First-principles data

r²SCAN+rVV10 gives the band of the Si-O stretch of OH bonded to Hf and Si (one mode per cell) at the reacting site after the step O-H* + (O)2Hf(NEtMe)2* → (O)3Hf(NEtMe)* + HNEtMe (earlier: Hf(NEtMe)4 binds at O-H and loses NEtMe as HNEtMe, then the grafted group loses NEtMe as HNEtMe to another O-H) on SiO$_{2}$ (amorphous, surface OH: 4.1 nm⁻²) (lateral cell size 1.5 nm²) (remark: such values missed their lab check in r2SCAN+rVV10; one small patch, and a learned potential made the glass; the product may have lower forms) a harmonic wavenumber of 862 cm-1 and a harmonic wavenumber with D in place of H of 869 cm-1.